{"compound": "CaLaAuSi3", "space_group": "Fmmm", "method": "r2SCAN meta-GGA", "computed Eg [eV]": 0.00}
{"compound": "InSb₅V₃", "space_group": "P6/mmm", "method": "r2SCAN+rVV10", "Fermi-level density of states [per eV per atom]": 0.53}
{"compound": "AuCa", "space_group": "Cmcm", "method": "r2SCAN meta-GGA", "average net Bader charge per Ca atom [e]": 1.40, "average net Bader charge per Au atom [e]": -1.40}
{"compound": "Sr2Pt3", "space_group": "Immm", "method": "r2SCAN meta-GGA", "mean Bader basin volume V_Bader of Sr [Å3]": 18.4, "mean Bader basin volume V_Bader of Pt [Å3]": 26.2}
{"compound": "Ni₄PtTi", "space_group": "P6/mmm", "method": "r2SCAN meta-GGA", "mean Bader basin volume V_Bader of Ti [Å3]": 9.0, "mean Bader basin volume V_Bader of Ni [Å3]": 11.5, "mean Bader basin volume V_Bader of Pt [Å3]": 17.6}
{"compound": "BiFSe₂Sr", "space_group": "P4/nmm", "method": "r2SCAN shifted to the HSE06 gap with spin–orbit coupling", "refractive index n (λ → ∞)": 4.38, "high-frequency dielectric constant ε∞": 19.2, "RI at 589 nm": 2.51, "optical birefringence (λ → ∞)": 2.165, "optical birefringence at 589 nm": 0.220, "photon energy at which the direct absorption coefficient reaches 1 μm⁻¹ [eV]": 0.51}
{"compound": "BaGa₆Ni", "space_group": "P4/mmm", "method": "r2SCAN meta-GGA", "average net Bader charge per Ba atom [e]": 1.15, "average net Bader charge per Ni atom [e]": -0.54, "average net Bader charge per Ga atom [e]": -0.10}
{"compound": "TiNb₂O₇ (titanium niobium oxide)", "space_group": "Cm", "method": "r2SCAN shifted to the HSE06 gap", "photon energy at which the direct absorption coefficient reaches 1 μm⁻¹ [eV]": 4.00, "computed optical absorption onset relative to Eg [eV]": 0.48, "photon energy at which the direct absorption coefficient reaches 10 μm⁻¹ [eV]": 4.51, "α at 589 nm (direct transitions only) [per μm]": 0.00, "ideal solar cell efficiency for a 0.5 μm thick absorber with direct absorption only [%]": 0.1}